{"formula": "low-density a-InGaZnO4 (ρ = 5.24 g/cm³)", "case": "Zn atom (neighbours O at 1.94, 1.96, 1.99 and 2.12 Å; nearest metal Zn at 3.07 Å; 2.71 Å from the defect) at interstitial H (charge +1; as a hydroxyl; nearest metals In at 2.6 Å, Zn at 2.7 Å, Zn at 2.7 Å, Zn at 2.7 Å and Ga at 3.3 Å)", "xc": "HSE06 on r²SCAN geometries", "remark": "such values missed their lab check; a learned potential made the glass", "⁶⁷Zn quadrupole coupling constant (C_Q) [MHz]": 13.3, "quadrupolar asymmetry parameter η_Q": 0.71}
{"formula": "reaction Mo((CH3)3CN)* + O* → Mo(CH3C(CH2)(CH3)N)* + OH* on Mo(110)", "xc": "rev-vdW-DF2", "remark": "this method puts whole depositions too far uphill; a bond is so stretched that an adsorbate may be little more than its pieces; a ligand is bound by another atom than usual", "ΔE of reaction with adsorbates at infinite separation [eV]": 0.93}
{"formula": "dissociation of adsorbed CH3CH2CH2C into adsorbed CH3CH2CHC and H on Co(0001)", "xc": "harmonic transition-state theory on optB88-vdW//rev-vdW-DF2", "remark": "the same calculation in rev-vdW-DF2 missed its lab check on barriers", "log10 of the forward rate coefficient in s⁻¹ at 200 °C": 7.5, "log10 of the forward rate coefficient in s⁻¹ at 300 °C": 8.4, "log10 of the forward rate coefficient in s⁻¹ at 400 °C": 9.1, "log10 of the backward rate constant in site⁻¹ s⁻¹ at 300 °C and unit coverages": 7.9}
{"formula": "α-quartz silica", "case": "interstitial Na atom, net spin 1 μB at charge 0 and 0 μB at charge -1, in a metastable form at charge -1", "xc": "r2SCAN", "remark": "one charge is never the lowest (negative U); one vibration describes it poorly; such values missed their lab check", "Huang–Rhys factor for lattice relaxation after the charge-state change -1 → 0, evaluated in charge state 0": 93, "effective vibrational quantum ħΩ at charge 0 along the generalized coordinate Q between charge states 0 and -1 [meV]": 34, "effective vibrational quantum ħΩ at charge -1 along the generalized coordinate Q between charge states 0 and -1 [meV]": 48, "0 K emission peak width (FWHM) for capture of a VBM hole by the -1 charge state [eV]": 0.61}
{"formula": "clean p(2×2)-reconstructed Si(100) surface with asymmetric (buckled) dimers after uptake of 5.1 F atoms/nm²", "case": "reaction 1/2 F2(g) → F(surface), 1.18 nm² cell", "xc": "RPBE//r²SCAN+rVV10", "remark": "r2SCAN+rVV10 missed its lab check on metals", "integral reaction energy at this coverage, averaged from zero coverage [eV]": -4.38, "interval-averaged reaction energy (coverage from 3.4/nm² to the current coverage) [eV]": -4.38}
{"formula": "freestanding (110)-oriented tetragonal HfO2 (P42/nmc) thin film with a thickness of 6 cation layers", "case": "indexed on a 3.6 × 3.6 × 5.2 Å cell, at +3% biaxial strain, bare, held to its symmetry", "xc": "r²SCAN+rVV10", "remark": "this method missed its lab check; keeps its phase only while its symmetry is held", "interlayer relaxation between cation layers 1 and 2 relative to the bulk (numbered from the surface, averaged over both faces) [%]": 2.1, "interlayer relaxation between cation layers 2 and 3 relative to the bulk (numbered from the surface, averaged over both faces) [%]": 1.1, "interlayer relaxation between cation layers 3 and 4 relative to the bulk (numbered from the surface, averaged over both faces) [%]": 0.6}
{"formula": "bare AlN (10-10) substrate", "case": "Cl atom (in ClMoO2; bonded to Mo, and to Al of the surface) of reacted MoO2Cl2 (split into ClMoO2 (on Al and N) and Cl (on Al)), coverage 1.08 per nm²", "xc": "r²SCAN ΔSCF on r²SCAN+rVV10 geometries", "remark": "not checked against measurements; other products may be lower", "ΔBE(Cl 2p3/2) vs. Cl bonded to Mo in MoO2Cl2(g) [eV]": -2.93, "initial-state term of ΔE_B(Cl 2p3/2) relative to Cl attached to Mo in MoO2Cl2 gas [eV]": -1.74, "Cl 2p3/2 final-state shift (screening part only) vs. Mo-bonded Cl in MoO2Cl2(g) [eV]": -1.19}
{"formula": "8-formula-unit SrTiO3 perovskite supercell with 4 Ba substituted for Sr", "case": "one quasi-random cell, stress-free, space group Cc, pseudocubic axes a ≤ b ≤ c, single domain at 0 K and fixed strain", "xc": "PBEsol", "remark": "the same calculation in r2SCAN+rVV10 missed its lab check; seems to include a switch that may be irreversible; the cell is polar, so this may be a frozen ferroelectric's response; omits the quantum motion that keeps real SrTiO3 non-polar", "relative permittivity ε_r in the b direction from the D–E chord between ±1 MV/cm": 266, "polarisation response to a 1 MV/cm field along b, in the less polarisable sense [μC cm⁻²]": 7.33, "energy-storage density W at E = 1 MV/cm (E ∥ b, stiffer polarity) [J/cm³]": 3.21, "induced dipole moment per unit volume at 1 MV/cm along the dielectrically softer sense of b [μC cm⁻²]": 39.57, "energy storage density at 1 MV/cm along b, in the softer direction [J/cm³]": 4.51}
{"formula": "step from cyclo[CCHCH(O)CHCH]* and O* (initial state) to cyclo[CCCH(O)CHCH]* and OH* (final state) on the Ru(10-11) facet", "xc": "harmonic transition-state theory on r²SCAN+rVV10//rev-vdW-DF2", "remark": "the same calculation in rev-vdW-DF2 missed its lab check on barriers; the barrier may be too low, as DFT didn't follow the whole path", "log10 k_fwd (s⁻¹ per site, unit coverages) at 200 °C": -4.7, "log10 k_fwd (s⁻¹ per site, unit coverages) at 300 °C": -1.6, "log10 k_fwd (s⁻¹ per site, unit coverages) at 400 °C": 0.6, "log10 of the backward rate constant in site⁻¹ s⁻¹ at 300 °C and unit coverages": 5.1}
{"formula": "gas-phase reaction Mo(NtBu)2H(NMe2) → Mo(NtBu)2 + HNMe2", "xc": "ωB97M(2)//PBE0-D3(BJ)", "remark": "not checked against measurements; the saddle lies below the separated products; the products need a change of spin", "Δ‡H at 298 K (one step) [kJ/mol]": 177.0}
{"formula": "silicon carbide (SiC)", "sg": "P63mc", "case": "slip by 1/3[-1100] on the (0001) plane, 4H polytype, in the glide set, with 10×10²⁰ free holes per cm³", "xc": "r2SCAN", "remark": "not checked against measurements", "unstable stacking energy, atoms relaxed only perpendicular to the fault plane [mJ/m²]": 2601, "position of the unstable stacking fault as a fraction of the slip vector (normal relaxation only)": 0.5, "maximum restoring stress, relaxation along the plane normal only [GPa]": 45.42, "generalized stacking fault energy (GSFE) at the end of the slip path, relaxed only normal to the fault plane [mJ/m²]": 13.1}
{"formula": "BaF2(111) facet", "case": "reaction Ba* + 2 F* + Al(CH3)3(g) → Ba vacancy + BaF(CH3)(g) + AlF(CH3)2(g) at a top Ba atom (originally bonded to 7 F), 1.48 nm² cell", "xc": "HSE06-D3(BJ)//r²SCAN+rVV10", "remark": "r2SCAN+rVV10 missed its lab check on which materials etch", "net reaction energy per atom removed [eV]": 6.62}
{"formula": "aqueous cleavage of the Si-O bond of Si((CH2)3NH2)(OH)2-OSiH3 (a cluster model of a low-k film or a silane's monolayer) by HF with H3O⁺", "case": "3 further explicit waters, etchant at 1 mol/L, its parts already together, an alternative to the lowest path found, associative path", "xc": "ωB97M-V/SMD//B3LYP-D4", "remark": "this method missed its lab check", "Gibbs free energy of activation ΔG‡ at 25 °C for the greatest climb from the reactants or any previously reached minimum [kJ/mol]": 55.5}